Simulation summary

- Pb₃ZrTi₂O₉ (#25), neutral Zr_Pb (site 2 of 2), 30-atom simulation cell: r²SCAN computed widest gap near the Fermi level 3.347 eV, computed gap between filled and empty levels 0.000 eV
- Ag₂CuSn (#31): r²SCAN energy of formation 0.08 eV/atom
- ordered Na₀.₅Li₀.₅Ta₀.₅Nb₀.₅O₃ (#146), Co_Li, 1 of 4 replaced: r²SCAN net spin moment of the cell 2 μB, largest spin moment on one atom 2.057 μB
- Tl2VCS (P-6m2), Pb substituting for Tl, 12.5% Pb: GGA-PBE density of states within about 0.4 eV of the Fermi level 0.557 states/eV per atom, spin polarisation near the Fermi level 55.59 %, net spin moment of the cell 4.198 μB, largest spin moment on one atom 0.980 μB
- ordered CdSe₀.₅Te₀.₅ (#156), (11-20) surface plane, t_film = 4.5 Å: PBE0@PBE computed band gap 3.63 eV
- GeSb2SeTe3 (R3m), sheet, 2 layers: r²SCAN+rVV10 (remark: doubtful: the smearing may have much effect on the result) electron affinity 4.07 eV
- Zr3Cu4Si2 (P31m), In substituting for Si, 1 in 6: GGA-PBE density of states within about 0.4 eV of the Fermi level 0.436 states/eV per atom
- fcc tin, (1 1 1) surface plane, t_film = 16.4 Å: PET-OMAD-S (machine-learned potential) surface energy 0.37 J/m2; vs experimental value: Sn (I41/amd): mean surface energy = 0.685 J/m² (in Sn vapour, wire stretching)
- CrPtTe4 (P-3m1), (10-10) surface, 3.4 Å film: GGA-PBEsol net moment 0.67 μB/atom
- Li₂NbBiO₆ (#148): GGA-PBEsol lowest optical phonon at the zone centre (negative if imaginary) 126.8 cm⁻¹
- C49 hafnium disilicide (#63), neutral V_Hf, 30-atom simulation cell: GGA-PBEsol density of states within about 0.4 eV of the Fermi level 0.225 states/eV per atom
- cesium hexaiodostannate double perovskite, (1 1 1) surface plane, t_film = 20.9 Å: HSE06@PBE ionization energy 6.34 eV; vs experimental value: Cs2SnI6 (Fm-3m): ionisation energy = 5.92 eV (approximate value, X-ray photoelectron spectroscopy)